stepped H-covered Si(001)-(2×1) with SB steps of the nonrebonded type, reaction BCl3(g) + H* → BCl2* + HCl(g) (exchange with a surface group; the two bonds swap partners) at a surface Si atom at a step's edge, in-plane supercell area 4.73 nm² / transition-state theory on ωB97M-V//r2SCAN+rVV10 (remark: not checked against measurements) / log10 of the reaction rate per free site in s⁻¹ from the gas at 1 Torr and 400 °C: -12.4 / log10 of the reaction rate per free site in s⁻¹ from the gas at 1 Torr and 600 °C: -9.1 / log10 of the reaction rate per free site in s⁻¹ from the gas at 1 Torr and 800 °C: -6.9 / log10 of the reaction rate per free site in s⁻¹ from the gas at 1 Torr and 1000 °C: -5.4 / log₁₀ of the first-order rate constant for reaction from the adsorbed state, in s⁻¹, at 400 °C: -4.4 / log₁₀ of the first-order rate constant for reaction from the adsorbed state, in s⁻¹, at 600 °C: -0.6
low-cristobalite SiO2(101) with 4.9 single silanol groups per square nanometre, reaction O-HfBr3* + H2O → O-HfBr2(OH)* + HBr (co-reactant's ligand exchange; following O-H* + HfBr4 → O-HfBr3* + HBr; the grafted Hf is bonded to one O and one OH of the surface), in-plane supercell area 1.63 nm² / transition-state theory on r2SCAN+rVV10 (remark: this method missed its lab check on barriers; the products lie above the transition state) / log10 of the reaction rate per free site in s⁻¹ from the gas at 1 Torr and 200 °C: 3.4 / log10 of the reaction rate per free site in s⁻¹ from the gas at 1 Torr and 300 °C: 3.4 / log10 of the reaction rate per free site in s⁻¹ from the gas at 1 Torr and 400 °C: 3.4 / log₁₀ of the first-order rate constant for reaction from the adsorbed state, in s⁻¹, at 100 °C: 1.3 / log₁₀ of the first-order rate constant for reaction from the adsorbed state, in s⁻¹, at 200 °C: 4.1 / log₁₀ of the first-order rate constant for reaction from the adsorbed state, in s⁻¹, at 300 °C: 5.8
bare Si(001)-2×1 surface, reaction AsH3(g) → AsH2* + H* (dissociative adsorption) at neighbouring atoms of two dimers in one row (bare Ge and bare Ge), in-plane supercell area 2.36 nm² / transition-state theory on rev-vdW-DF2//r2SCAN+rVV10 (remark: r2SCAN+rVV10 missed its lab check on barriers; a state with two lone dangling bonds may have a lower, spin-polarized form) / log10 of the reaction rate per free site in s⁻¹ from the gas at 1 Torr and 400 °C: 3.9 / log10 of the reaction rate per free site in s⁻¹ from the gas at 1 Torr and 600 °C: 3.6 / log10 of the reaction rate per free site in s⁻¹ from the gas at 1 Torr and 800 °C: 3.4 / log10 of the reaction rate per free site in s⁻¹ from the gas at 1 Torr and 1000 °C: 3.3 / log₁₀ of the first-order rate constant for reaction from the adsorbed state, in s⁻¹, at 400 °C: 9.5 / log₁₀ of the first-order rate constant for reaction from the adsorbed state, in s⁻¹, at 600 °C: 10.1